## Mo at the coincidence heterointerface of Ir(111) on Si-terminated 3C-SiC(111), substituting on the most compressed Ir site, one solute atom per 0.77 nm², matched at 4:3 surface cells, rotated by 30°, SiC strained by 1.9% and 1.9%
r2SCAN results
remark: not checked against measurements; an idealized interface, with no sites tried inside the SiC
segregation energy from a substitutional site in bulk Ir (negative if bound): -0.04 eV

## Zn at the Σ9 (114)[1-10] symmetric tilt grain boundary in fcc Ir, substituting for Ir 3.4 Å from the boundary plane, one solute atom per 1.25 nm²
r2SCAN results
remark: this method missed its lab check
segregation energy from a substitutional site in bulk Ir (negative if bound): -0.31 eV

## Mn at the coincidence interface of Ir(111) with N-terminated wurtzite AlN(000-1), substituting on the most compressed Ir site, one solute atom per 0.77 nm², matched at 4:3 surface cells, rotated by 30°, AlN strained by 1% and 1%
r2SCAN results
remark: not checked against measurements; an idealized interface, with no sites tried inside the AlN
segregation energy from a substitutional site in bulk Ir (negative if bound): 0.25 eV

## Ru at the Ir/TaN coincidence phase boundary, (111) plane of Ir against the Ta-terminated (0001) plane of WC-type TaN, one solute atom per 1.02 nm², matched at 16:13 surface cells, rotated by 13.9°, TaN strained by 2.7% and 2.7%
RPBE results
remark: not checked against measurements; an idealized interface, with no sites tried inside the TaN
segregation energy from a substitutional site in bulk Ir (negative if bound) (most stable site): 0.05 eV